Within hybrid DFT (HSE06), substitutional S on the As site (S_As) (site 3 of 4) in Ga6Al2As7Sb (Pmm2) (1 in 14) is found to have a computed largest gap near EF of 1.101 eV and a computed HOMO-LUMO gap of 0.000 eV.

Within PBEsol+DMFT, Au substituting for Mn in Mg2MnO3 (Immm) (1 in 6) is found to have a maximum long-time d-shell magnetic moment in the paramagnetic phase of 4.836 μB and a maximum instantaneous local moment of a d shell of 4.851 μB.

Within DFT (PBEsol), the (110) Mg2Y3In surface (P4/mmm) (8.0 Å film) is found to have an E_vac − EF of 3.71 eV.

Mg4AgGa5 (P4/mmm) was studied in DFT (PBEsol), where its average volume per atom equals 18.0 Å^3/atom.

The neutral Se self-interstitial (Se_i) in Hf3ZrSe6Te2 (P2/m) (24-atom cell, from the pure elements) was studied in r²SCAN+D3(BJ), where its energy of formation equals 1.68 eV.

ZrInSn (Cmcm) was studied in DFT (PBEsol), where its heat of formation equals -0.44 eV per atom.

A neutral Cu-on-Hf antisite in Cu2HfSSe2 (P-1) (24-atom cell) was studied in DFT (r2SCAN), where its computed largest gap near EF equals 0.674 eV and its computed HOMO-LUMO gap equals 0.000 eV.

Experiment gives AgAlTe2 (I-42d) a band gap of 2.2 eV (chalcopyrite). Within DD-RSH-CAM, AgAlTe2 (I-42d) is found to have a computed largest gap near EF of 2.245 eV and a computed HOMO-LUMO gap of 2.245 eV.

Ti3Ni (P4/mmm) was studied in EAM (force field), where its average volume per atom equals 16.0 Å^3/atom.

Within DFT (r2SCAN), the (001) Fe2IrRh6 surface (C2/m) (19.3 Å film) is found to have an average nearest-neighbour interatomic distance of 2.626 Å, an extent of the slab's atomic coordinates along the surface normal of 17.42 Å and a closest atom–atom distance of 2.586 Å.

Se substituting for Cl in Rb2AuCl (R-3m) (1 in 7) was studied in hybrid DFT (HSE06), where its substitution energy E_sub equals 3.05 eV.

Within r²SCAN+D3(BJ)-ATM, a neutral As vacancy defect (Vac_As) (site 1 of 3) in La2AgCu3As4 (P-4m2) (30-atom cell) is found to have an electronic DOS in a window of about ±0.4 eV centered on the Fermi energy of 0.204 states/eV per atom.

As substituting for Sn (8-fold site) in Y2Sc4Sn3O2 (I4/mmm) (1 in 9) was studied in optPBE-vdW, where its electronic DOS in a window of about ±0.4 eV centered on the Fermi energy equals 0.558 states/eV per atom.

A sheet of CdI2 (R-3m) (1 layer) was studied in DFT-LDA, where its directionally averaged hole effective mass (harmonic mean) equals 0.691 mₑ.

A neutral Sn-on-Ag antisite in AgSnBi (F-43m) (24-atom cell, from the pure elements) was studied in DFT (PBEsol), where its energy of formation equals 0.32 eV.

Substitutional Eu on the K site (Eu_K) in KTlCl2 (R3m) (1 in 7) was studied in hybrid DFT (HSE06), where its computed largest gap near EF equals 2.231 eV, its computed HOMO-LUMO gap equals 0.965 eV, its net μ_spin per cell equals 8 μB and its highest spin moment of any atom equals 6.923 μB.